Relaxed structures from a DFT study of these cases:
- MoO2Cl2 adsorbed on a full inhibitor layer of butylphosphonic acid (bound by BuPO3H2 → PC4H10O3* + ½ H2; 5.4 per nm²) on bare Co(0001)
- the reaction [C4H9O3P]H* + MoO2Cl2 → [C4H9O3P]MoOCl2(OH)* at a full inhibitor layer of butylphosphonic acid (bound by BuPO3H2 → PC4H10O3* + ½ H2; 5.4 per nm²) on bare Co(0001)
- the reaction MoO2Cl2 → MoOCl2* + O* at a full inhibitor layer of butylphosphonic acid (bound by BuPO3H2 → PC4H10O3* + ½ H2; 5.4 per nm²) on bare Co(0001)
- the reaction MoO2Cl2 → MoO2Cl* + Cl* at a full inhibitor layer of butylphosphonic acid (bound by BuPO3H2 → PC4H10O3* + ½ H2; 5.4 per nm²) on bare Co(0001)
- MoO2Cl2 adsorbed on a full inhibitor layer of butylphosphonic acid (bound by BuPO3H2 → PC4H10O3* + ½ H2; 5.4 per nm²), less one molecule per cell, on bare Co(0001)
- the reaction MoO2Cl2 → MoOCl2* + O* at a full inhibitor layer of butylphosphonic acid (bound by BuPO3H2 → PC4H10O3* + ½ H2; 5.4 per nm²), less one molecule per cell, on bare Co(0001)
- the reaction [C4H9O3P]H* + MoO2Cl2 → [C4H9O3P]MoOCl2(OH)* at a full inhibitor layer of butylphosphonic acid (bound by BuPO3H2 → PC4H10O3* + ½ H2; 5.4 per nm²), less one molecule per cell, on bare Co(0001)

They can include metastable forms and reference structures, such as a clean host or a free molecule. Learned potentials proposed many of the starting structures, and made any amorphous part.

A slab (C32Cl2Co112H80MoO26P8, net moment 201.6 μB), relaxed in r2SCAN+rVV10 with the first 56 atoms held:
261
Lattice="13.0347 0 0 -6.5174 11.2884 0 0 0 32.5" pbc="T T F"
Co 3.724 0.537 6
Co 10.242 0.537 6
Co -0.466 1.344 6
Co 6.052 1.344 6
Co 1.862 2.15 6
Co 8.38 2.15 6
Co 4.19 2.957 6
Co 10.707 2.957 6
Co 0 3.763 6
Co 6.517 3.763 6
Co 2.328 4.569 6
Co 8.845 4.569 6
Co -1.862 5.375 6
Co 4.655 5.375 6
Co 0.465 6.182 6
Co 6.983 6.182 6
Co -3.724 6.988 6
Co 2.793 6.988 6
Co -1.397 7.794 6
Co 5.121 7.794 6
Co 0.931 8.601 6
Co 7.448 8.601 6
Co -3.259 9.407 6
Co 3.259 9.407 6
Co -0.931 10.213 6
Co 5.586 10.213 6
Co -5.121 11.02 6
Co 1.397 11.02 6
Co 5.121 0.269 8.001
Co 11.638 0.269 8.001
Co 0.931 1.075 8.001
Co 7.448 1.075 8.001
Co 3.259 1.881 8.001
Co 9.776 1.881 8.001
Co -0.931 2.688 8.001
Co 5.586 2.688 8.001
Co 1.397 3.494 8.001
Co 7.914 3.494 8.001
Co 3.724 4.3 8.001
Co 10.242 4.3 8.001
Co -0.465 5.107 8.001
Co 6.052 5.107 8.001
Co 1.862 5.913 8.001
Co 8.38 5.913 8.001
Co -2.328 6.719 8.001
Co 4.19 6.719 8.001
Co 0 7.526 8.001
Co 6.517 7.526 8.001
Co -4.19 8.332 8.001
Co 2.328 8.332 8.001
Co -1.862 9.138 8.001
Co 4.655 9.138 8.001
Co 0.466 9.945 8.001
Co 6.983 9.945 8.001
Co -3.724 10.751 8.001
Co 2.793 10.751 8.001
Co 6.055 1.367 10.007
Co 1.855 2.16 10.019
Co 6.546 3.763 10.034
Co 2.362 4.562 10.044
Co 4.655 5.374 10.036
Co 0.464 6.177 10.046
Co 7.006 6.199 10.031
Co -3.719 7.014 10.045
Co 2.809 7.031 10.016
Co -1.381 7.849 10.02
Co 1.409 11.004 10.047
Co 3.708 0.533 10.067
Co 10.262 0.57 10.051
Co -0.472 1.364 10.071
Co 8.402 2.167 10.055
Co 4.19 2.986 10.068
Co 10.702 2.958 10.063
Co 0 3.766 10.079
Co 8.85 4.57 10.094
Co -1.826 5.351 10.063
Co 5.157 7.809 10.064
Co 0.965 8.636 10.056
Co 7.478 8.607 10.105
Co -3.249 9.428 10.119
Co 3.301 9.413 10.053
Co -0.91 10.22 10.094
Co 5.595 10.243 10.095
Co -5.098 11.02 10.08
Co 5.09 0.312 11.924
Co 0.912 1.099 11.95
Co 7.424 1.062 11.882
Co 6.026 5.042 11.946
Co 1.941 5.932 11.856
Co -2.269 6.733 11.85
Co 4.181 6.712 11.924
Co -0.007 7.543 11.918
Co 2.895 10.761 11.915
Co 3.242 1.928 11.961
Co 5.547 2.671 11.959
Co -0.997 2.757 12.019
Co 7.87 3.415 12.04
Co 1.4 3.509 11.962
Co 10.259 4.326 12.011
Co 8.486 5.914 12.038
Co 2.414 8.343 12.044
Co 6.991 9.914 12.014
Co 11.696 0.3 12.064
Co 9.747 1.84 12.06
Co 6.491 7.467 12.071
Co -4.141 8.336 12.077
Co 4.647 9.1 12.1
Co -1.877 9.18 12.057
Co -3.778 10.808 12.147
Co 3.739 4.35 12.153
Co -0.362 5.194 12.214
Co 0.466 10.004 12.154
O 7.004 5.992 13.152
O 6.102 8.863 13.396
O 1.053 8.509 13.546
O 7.22 0.166 13.641
O 4.615 1.636 13.572
O 0.959 4.232 13.813
O 9.687 5.107 13.816
O -0.459 6.548 13.832
O 12.552 0.478 13.875
O 9.543 1.093 13.97
O 7.824 3.439 14.097
O 3.575 4.237 14.114
O -4.224 8.139 14.08
O -1.865 8.96 14.083
O 2.775 0.076 14.177
O -1.13 2.977 14.15
H 1.699 5.496 14.388
P 0.639 7.37 14.52
P 8.347 0.436 14.657
P 4.025 0.761 14.719
H 1.352 1.527 14.696
H -2.531 6.189 14.742
O 1.882 6.43 14.713
H -1.434 10.188 14.676
P 0.16 3.396 14.823
H 6.415 3.713 14.784
P 8.877 4.262 14.839
Mo 5.039 8.073 14.802
O 5.045 6.12 14.899
P -2.978 8.28 14.92
H 10.663 3.074 14.991
P 4.473 4.746 15.217
O 4.74 10.045 15.173
O 2.268 10.351 15.237
O -1.391 11.068 15.204
P 5.734 11.207 15.249
O 1.04 2.198 15.34
H 3.261 10.207 15.263
O -2.434 6.893 15.436
O 5.683 3.788 15.47
O 9.925 3.393 15.608
H 7.23 5.667 15.678
H 6.824 1.866 15.788
H 3.074 2.503 15.94
H -0.524 8.827 15.928
O -5.941 10.74 15.865
C 7.692 1.292 16.102
H -0.839 5.075 16.136
C 8.154 5.281 16.1
C 0.33 8.176 16.076
H 1.201 8.834 16.123
C 3.749 1.703 16.209
H 8.821 6.133 16.168
H 7.049 9.796 16.197
H 10.407 0.911 16.315
C -0.043 4.351 16.331
H 8.456 2.009 16.405
H 4.719 2.148 16.428
H 0.888 4.921 16.397
H -3.971 9.829 16.385
C 11.473 0.898 16.532
H 11.798 1.924 16.521
C -3.173 9.101 16.509
Cl 6.635 8.023 16.633
H 2.974 5.74 16.661
Cl 3.506 8.085 16.715
H -2.27 9.688 16.669
C 3.628 4.876 16.792
H 3.004 4.006 16.977
H -0.007 11.035 17.045
C 7.346 0.4 17.295
H 2.285 0.488 17.252
C 3.248 0.963 17.449
H -0.68 6.802 17.399
C 0.218 7.42 17.388
H 7.293 3.85 17.493
C 7.938 4.73 17.512
H 1.081 6.762 17.515
H 1.673 11.034 17.53
H -4.191 7.488 17.554
H 3.956 0.172 17.708
H 0.337 2.701 17.679
H -1.308 3.316 17.737
C -0.264 3.615 17.659
H 5.237 5.972 17.687
C -3.4 8.213 17.736
H 5.135 10.446 17.816
C 11.736 0.247 17.898
H -2.495 7.64 17.947
H 9.648 3.506 17.991
C 4.572 5.148 17.958
H 7.368 5.505 18.037
H 5.208 4.276 18.137
H 12.767 0.457 18.203
H 9.938 5.225 18.152
H 6.17 1.919 18.263
C 9.193 4.439 18.331
H 2.354 2.657 18.438
H -0.623 9.139 18.355
C 7.004 1.252 18.511
C 0.184 8.421 18.539
H 1.114 8.998 18.517
C 3.118 1.902 18.647
H 9.753 0.441 18.689
H 7.855 1.905 18.728
H -4.607 9.708 18.693
H 4.056 2.452 18.782
H 1.095 4.836 18.801
C 0.075 4.449 18.886
H -0.581 5.32 18.926
C 10.77 0.722 18.977
H 10.78 1.815 19.038
H 3.157 6.349 19.03
C -3.778 9.041 18.956
C 3.846 5.525 19.243
H -2.939 9.69 19.232
H 3.24 4.681 19.593
H -0.724 11.086 19.576
C 6.661 0.44 19.75
C 8.883 4.352 19.82
H 1.828 0.633 19.853
C 2.77 1.181 19.942
H 7.969 7.585 19.895
C -0.002 7.799 19.914
H 8.141 3.575 20.026
H 5.399 6.821 20.002
H -0.952 7.262 19.986
H 0.977 11.08 20.038
H 0.799 7.09 20.142
C -4.181 8.179 20.141
H 3.545 0.46 20.211
H 0.561 2.758 20.156
C -0.069 3.65 20.172
H 8.475 5.294 20.191
C 11.101 0.125 20.337
H -1.099 3.319 20.318
C 4.828 5.947 20.328
H 4.559 10.321 20.296
H 9.774 4.121 20.408
H -3.382 7.487 20.419
H 5.542 5.147 20.545
H 6.43 1.087 20.599
H 12.103 0.421 20.661
H 0.001 8.566 20.691
H 2.673 1.885 20.771
H 0.214 4.246 21.043
H -4.419 8.785 21.018
H 10.394 0.451 21.102
H 4.32 6.205 21.259

A slab (C32Cl2Co112H80MoO26P8, net moment 201.2 μB), relaxed in r2SCAN+rVV10 with the first 56 atoms held:
261
Lattice="13.0347 0 0 -6.5174 11.2884 0 0 0 32.5" pbc="T T F"
Co 3.724 0.537 6
Co 10.242 0.537 6
Co -0.466 1.344 6
Co 6.052 1.344 6
Co 1.862 2.15 6
Co 8.38 2.15 6
Co 4.19 2.957 6
Co 10.707 2.957 6
Co 0 3.763 6
Co 6.517 3.763 6
Co 2.328 4.569 6
Co 8.845 4.569 6
Co -1.862 5.375 6
Co 4.655 5.375 6
Co 0.465 6.182 6
Co 6.983 6.182 6
Co -3.724 6.988 6
Co 2.793 6.988 6
Co -1.397 7.794 6
Co 5.121 7.794 6
Co 0.931 8.601 6
Co 7.448 8.601 6
Co -3.259 9.407 6
Co 3.259 9.407 6
Co -0.931 10.213 6
Co 5.586 10.213 6
Co -5.121 11.02 6
Co 1.397 11.02 6
Co 5.121 0.269 8.001
Co 11.638 0.269 8.001
Co 0.931 1.075 8.001
Co 7.448 1.075 8.001
Co 3.259 1.881 8.001
Co 9.776 1.881 8.001
Co -0.931 2.688 8.001
Co 5.586 2.688 8.001
Co 1.397 3.494 8.001
Co 7.914 3.494 8.001
Co 3.724 4.3 8.001
Co 10.242 4.3 8.001
Co -0.465 5.107 8.001
Co 6.052 5.107 8.001
Co 1.862 5.913 8.001
Co 8.38 5.913 8.001
Co -2.328 6.719 8.001
Co 4.19 6.719 8.001
Co 0 7.526 8.001
Co 6.517 7.526 8.001
Co -4.19 8.332 8.001
Co 2.328 8.332 8.001
Co -1.862 9.138 8.001
Co 4.655 9.138 8.001
Co 0.466 9.945 8.001
Co 6.983 9.945 8.001
Co -3.724 10.751 8.001
Co 2.793 10.751 8.001
Co 10.274 0.538 10.036
Co 6.057 1.349 10.029
Co 8.39 2.162 10.041
Co 10.717 2.958 10.048
Co 6.533 3.776 10.024
Co -1.858 5.371 10.009
Co 0.466 6.192 10.049
Co 6.991 6.203 10.045
Co -3.727 7.023 10.032
Co -1.375 7.835 10.004
Co 3.289 9.398 10.044
Co 3.735 0.556 10.104
Co -0.457 1.352 10.083
Co 1.867 2.16 10.054
Co 4.17 2.989 10.061
Co 0 3.753 10.056
Co 2.354 4.583 10.09
Co 8.845 4.56 10.054
Co 4.646 5.384 10.092
Co 2.816 7.012 10.08
Co 5.155 7.79 10.072
Co 0.951 8.632 10.087
Co 7.479 8.613 10.081
Co -3.24 9.427 10.095
Co -0.914 10.235 10.1
Co 5.601 10.212 10.069
Co -5.087 11.034 10.067
Co 1.405 11.007 10.06
Co -2.266 6.718 11.845
Co 7.472 1.077 11.944
Co 5.548 2.686 11.899
Co 7.013 9.97 11.95
Co 11.698 0.233 12.043
Co 5.152 0.307 12.021
Co 0.922 1.096 11.992
Co 9.778 1.839 11.955
Co 3.223 1.934 12.024
Co -1.005 2.673 12.029
Co 7.867 3.444 11.993
Co 1.358 3.551 11.973
Co 10.235 4.305 11.968
Co 6.038 5.044 11.972
Co -0.474 5.099 11.959
Co 8.48 5.896 11.966
Co 1.853 5.978 11.977
Co 4.191 6.709 12.044
Co -0.006 7.539 11.973
Co 2.321 8.348 12.033
Co -1.788 9.13 12.011
Co 4.64 9.168 12.043
Co -3.708 10.739 12.049
Co 2.862 10.77 11.952
Co 6.606 7.574 12.099
Co -4.123 8.337 12.074
Co 0.512 9.985 12.085
Co 3.713 4.357 12.171
O 7.065 6.018 13.123
O 5.136 7.836 13.371
O 8.787 0.767 13.551
O 1.129 7.341 13.58
O 12.824 0.241 13.75
O 0.507 4.557 13.657
O 9.879 4.761 13.891
O 3.284 1.905 14.016
O 7.751 3.386 14.026
O -3.866 7.852 13.994
O -1.591 9.008 14.032
O -1.089 2.73 14.102
O 0.843 10.102 14.083
O 3.521 4.555 14.234
O -3.787 10.728 14.189
O 5.08 0.188 14.296
H -1.355 10.442 14.299
H -2.343 5.877 14.485
H 2.011 2.5 14.575
P 3.602 0.582 14.698
H 6.399 3.431 14.705
P 0.021 3.57 14.736
P -2.556 8.041 14.73
P 1.675 11.202 14.712
H 10.678 2.638 14.837
P 8.956 3.921 14.793
O -1.796 6.663 14.824
O 3.124 7.907 14.838
H 2.33 5.275 14.902
P 1.735 7.331 15.004
O 5.105 9.848 15.122
H -4.885 10.559 15.097
O 1.236 2.714 15.196
O 5.524 3.302 15.211
P 6.062 11.044 15.192
Mo 5.122 7.786 15.316
H 3.636 10.226 15.271
O 9.806 2.744 15.37
P 4.567 4.526 15.358
O 5.405 5.786 15.396
H 6.517 1.424 15.519
O 1.763 5.86 15.504
H 7.729 5.643 15.642
O 2.806 10.66 15.626
O -5.6 10.708 15.814
C 7.365 0.907 15.946
H -0.129 8.448 15.969
C 8.467 4.985 16.106
H 10.819 0.973 16.221
H 8.117 1.646 16.224
H -0.66 5.337 16.164
C -0.576 4.26 16.299
H 9.358 5.594 16.271
C 0.859 8.162 16.318
C 3.487 1.036 16.444
H 2.631 1.711 16.404
H -1.592 3.881 16.427
Cl 7.153 7.887 16.412
C -2.751 8.642 16.418
H -3.648 9.259 16.393
C 11.864 0.798 16.457
H -0.659 1.752 16.493
H 1.433 9.074 16.455
H 4.368 1.677 16.553
H -1.903 9.31 16.59
H 3.114 3.529 17.003
C 3.77 4.397 16.96
H 3.125 5.274 16.991
H -0.386 10.752 16.997
C 6.981 0.122 17.202
H 7.211 3.688 17.304
C 7.973 4.456 17.447
H -3.72 6.992 17.385
H 0.62 2.902 17.513
Cl 4.162 7.937 17.548
H 1.293 10.77 17.502
C 0.253 3.931 17.552
H 1.137 4.568 17.577
H 0.023 6.655 17.63
H -1.979 7.004 17.61
C 0.826 7.393 17.644
C -2.867 7.642 17.566
H -4.088 10.821 17.568
C 3.286 0.191 17.698
H 5.48 10.277 17.684
C 11.987 0.074 17.816
H 1.758 6.844 17.784
H 9.518 3.036 17.933
H 7.471 5.294 17.941
H -2.363 10.859 17.916
H 5.381 5.329 18.015
H 5.812 1.685 18.099
C 4.703 4.486 18.162
H 9.898 0.146 18.269
H -0.088 0.337 18.274
H 5.319 3.589 18.254
C 9.096 3.959 18.345
H 9.9 4.7 18.309
C 6.675 1.065 18.354
H 7.521 1.749 18.443
H 2.202 1.798 18.619
H -0.217 8.978 18.656
C 10.84 0.42 18.758
H -1.415 3.432 18.795
C -0.555 4.104 18.831
C 0.656 8.339 18.821
H -3.944 9.006 18.818
H 1.525 9.004 18.849
C 3.01 1.109 18.889
H 10.802 1.503 18.922
H -0.968 5.119 18.874
C -3.109 8.308 18.916
H 3.886 1.737 19.084
H -2.237 8.901 19.212
H 3.334 5.621 19.35
C 3.933 4.709 19.457
H 3.229 3.886 19.616
C 6.449 0.38 19.692
H -0.899 10.961 19.652
C 8.693 3.752 19.799
H 8.647 6.795 19.76
H 7.904 3.007 19.909
H 4.456 9.904 19.941
C -3.446 7.294 19.998
H -4.801 11.052 19.994
H 0.821 11.113 20.001
H 0.632 2.798 20.087
C 0.25 3.823 20.09
H -2.676 6.522 20.087
C 4.445 10.986 20.092
C 2.622 0.355 20.153
H 1.103 4.498 20.174
H 8.321 4.68 20.237
H -0.339 6.952 20.164
C 0.528 7.617 20.153
H 9.545 3.42 20.398
H 1.415 7.01 20.351
H 6.221 1.109 20.474
H 5.548 5.682 20.516
H -3.106 10.958 20.47
H 5.371 11.262 20.604
C 4.863 4.841 20.653
H 5.469 3.939 20.781
H 3.614 11.23 20.757
H 2.432 1.045 20.978
H -0.363 3.946 20.985
H -3.557 7.769 20.974
H 0.415 8.322 20.979
H 4.31 5.007 21.579

A slab (C32Co112H80O24P8, net moment 202.4 μB), relaxed in r2SCAN+rVV10 with the first 56 atoms held:
256
Lattice="13.0347 0 0 -6.5174 11.2884 0 0 0 27.5" pbc="T T F"
Co 3.724 0.537 6
Co 10.242 0.537 6
Co -0.466 1.344 6
Co 6.052 1.344 6
Co 1.862 2.15 6
Co 8.38 2.15 6
Co 4.19 2.957 6
Co 10.707 2.957 6
Co 0 3.763 6
Co 6.517 3.763 6
Co 2.328 4.569 6
Co 8.845 4.569 6
Co -1.862 5.375 6
Co 4.655 5.375 6
Co 0.465 6.182 6
Co 6.983 6.182 6
Co -3.724 6.988 6
Co 2.793 6.988 6
Co -1.397 7.794 6
Co 5.121 7.794 6
Co 0.931 8.601 6
Co 7.448 8.601 6
Co -3.259 9.407 6
Co 3.259 9.407 6
Co -0.931 10.213 6
Co 5.586 10.213 6
Co -5.121 11.02 6
Co 1.397 11.02 6
Co 5.121 0.269 8.001
Co 11.638 0.269 8.001
Co 0.931 1.075 8.001
Co 7.448 1.075 8.001
Co 3.259 1.881 8.001
Co 9.776 1.881 8.001
Co -0.931 2.688 8.001
Co 5.586 2.688 8.001
Co 1.397 3.494 8.001
Co 7.914 3.494 8.001
Co 3.724 4.3 8.001
Co 10.242 4.3 8.001
Co -0.465 5.107 8.001
Co 6.052 5.107 8.001
Co 1.862 5.913 8.001
Co 8.38 5.913 8.001
Co -2.328 6.719 8.001
Co 4.19 6.719 8.001
Co 0 7.526 8.001
Co 6.517 7.526 8.001
Co -4.19 8.332 8.001
Co 2.328 8.332 8.001
Co -1.862 9.138 8.001
Co 4.655 9.138 8.001
Co 0.466 9.945 8.001
Co 6.983 9.945 8.001
Co -3.724 10.751 8.001
Co 2.793 10.751 8.001
Co 10.264 0.542 10.016
Co 6.062 1.339 10.04
Co 2.354 4.572 10.046
Co 6.982 6.183 10.041
Co -3.725 7.013 10.018
Co 2.811 7.018 10.027
Co -1.374 7.833 10.022
Co 5.141 7.828 10.043
Co -5.089 11.026 10.039
Co 3.74 0.545 10.09
Co -0.457 1.378 10.062
Co 1.879 2.163 10.053
Co 8.38 2.173 10.061
Co 4.191 2.971 10.05
Co 10.724 2.974 10.084
Co 0.006 3.781 10.096
Co 6.546 3.782 10.052
Co 8.873 4.559 10.069
Co -1.83 5.367 10.083
Co 4.676 5.362 10.069
Co 0.46 6.179 10.053
Co 0.968 8.623 10.074
Co 7.484 8.602 10.061
Co -3.241 9.405 10.134
Co 3.287 9.409 10.087
Co -0.921 10.222 10.112
Co 5.595 10.207 10.072
Co 1.398 11.019 10.066
Co 0.953 1.06 11.931
Co 9.776 1.858 11.929
Co 5.592 2.704 11.901
Co 1.913 5.95 11.876
Co 8.396 5.932 11.9
Co -2.344 6.739 11.859
Co 4.217 6.746 11.905
Co 6.52 7.545 11.945
Co -0.015 7.557 11.937
Co 2.845 10.788 11.947
Co 5.155 0.289 12.03
Co 11.697 0.253 11.968
Co 7.48 1.09 11.978
Co 3.267 1.913 12.01
Co 1.416 3.504 11.964
Co 6.082 5.168 12.027
Co 7.03 9.952 11.959
Co -3.701 10.742 12.03
Co -0.998 2.649 12.071
Co 7.874 3.512 12.054
Co 3.724 4.343 12.054
Co 10.226 4.341 12.057
Co 2.356 8.329 12.069
Co -1.838 9.112 12.079
Co 4.663 9.128 12.097
Co 0.499 9.923 12.054
Co -0.459 5.171 12.193
Co -4.212 8.321 12.16
O 8.777 0.64 13.604
O 6.403 11.066 13.585
O 0.425 4.005 13.658
O 0.122 6.669 13.694
O 5.965 5.884 13.928
O 3.342 1.974 13.996
O 2.436 7.593 13.964
O 0.69 10.026 14.046
O 7.798 3.435 14.122
O 10.032 4.637 14.067
O 3.699 4.737 14.056
O -3.991 7.728 14.07
O -1.767 8.938 14.136
O -1.224 2.258 14.181
O 5.046 0.186 14.309
O 4.813 9.241 14.291
H -1.422 10.46 14.348
O -3.894 10.868 14.501
H 1.973 2.223 14.567
H -2.355 5.867 14.715
P 1.265 6.939 14.692
P 1.653 10.996 14.688
P 3.607 0.683 14.774
P -0.061 3.055 14.767
H 2.433 5.132 14.79
P 4.97 5.148 14.816
P 5.926 10.169 14.75
H 10.568 2.368 14.936
H 6.479 3.622 14.902
P 9.025 3.857 14.922
P -2.734 8.015 14.877
H 3.471 9.731 14.901
H -5.045 9.804 14.988
O 1.146 2.163 15.164
O 1.711 5.586 15.343
O -2.043 6.656 15.261
O 7.152 9.347 15.277
O 5.65 3.865 15.431
O 9.757 2.611 15.523
O 2.792 10.247 15.452
H 6.715 1.351 15.58
H 11.114 0.517 15.822
H 3.983 7.035 15.763
H 0.005 8.589 15.822
H 7.803 5.575 15.907
C 7.481 0.703 16.005
C 0.783 7.894 16.137
C 5.446 11.2 16.132
H -0.68 4.879 16.163
C 4.414 6.132 16.206
H -0.223 0.583 16.293
H 8.314 1.338 16.304
C -0.552 3.808 16.331
C 8.562 4.893 16.305
H 1.672 8.502 16.33
H 3.27 2.285 16.423
H -3.659 9.57 16.426
C 3.747 1.304 16.478
H 9.449 5.501 16.478
C -2.996 8.716 16.521
H 4.809 1.513 16.625
H -1.539 3.408 16.565
H 3.579 5.563 16.626
H -2.011 9.114 16.798
H 6.084 7.245 17.018
H -0.502 10.75 17.009
H 4.439 9.609 17.197
C 0.469 11.211 17.218
C 5.369 6.477 17.336
H -0.559 6.648 17.282
H 1.333 4.074 17.356
C 0.412 7.134 17.409
H 8.563 7.383 17.353
H 1.162 10.396 17.431
C 5.104 10.449 17.417
H 2.139 0.245 17.456
H 0.643 2.475 17.546
C 0.39 3.539 17.51
H 7.355 3.524 17.502
C 8.136 4.277 17.64
H 5.939 5.591 17.617
H 1.144 6.345 17.599
C -3.487 7.78 17.619
C 3.171 0.551 17.67
H -2.808 6.925 17.7
H 10.04 0.504 17.904
H 6.014 10.027 17.86
H -2.784 10.925 17.861
H 9.674 2.807 18.03
H 6.241 1.665 18.247
H 7.681 5.082 18.225
H 3.954 7.81 18.266
C 10.927 0.096 18.401
C 6.903 0.816 18.45
H 10.113 4.454 18.417
H -0.374 8.861 18.417
C 9.291 3.732 18.469
H 11.582 0.954 18.605
H 7.896 1.247 18.615
C 4.574 6.953 18.551
C 0.362 8.075 18.607
H 2.652 2.342 18.735
H 1.329 8.586 18.69
C -0.248 3.947 18.833
H -0.619 4.971 18.753
H 3.872 6.159 18.837
C 3.198 1.414 18.927
H -1.127 3.319 19.007
C -3.576 8.456 18.982
H -4.338 9.242 18.953
H 4.23 1.71 19.138
H -2.626 8.959 19.202
H 6.161 8.096 19.485
H 3.336 9.872 19.519
H -1.038 10.906 19.573
C 6.454 0.093 19.711
C 5.446 7.31 19.742
C 4.006 10.716 19.706
C 8.917 3.516 19.929
H 1.616 4.388 19.859
H -0.921 6.884 19.889
H 8.211 6.935 19.883
C 0.043 7.394 19.928
H 1.572 0.415 19.961
H 8.065 2.841 20.032
C 0.688 3.832 20.026
H 0.647 10.601 19.99
C 2.612 0.705 20.14
H 6.015 6.44 20.079
C -3.891 7.461 20.089
H 0.956 2.793 20.217
H -3.103 6.709 20.173
H 0.801 6.651 20.183
H 4.877 10.331 20.242
H 10.003 0.125 20.366
H 8.643 4.462 20.403
H -3.348 11.082 20.371
H 9.749 3.09 20.496
H 6.367 0.782 20.555
H 4.852 7.665 20.587
H -0.002 8.12 20.744
H 0.223 4.226 20.932
H 2.634 1.341 21.026
H -3.991 7.951 21.06
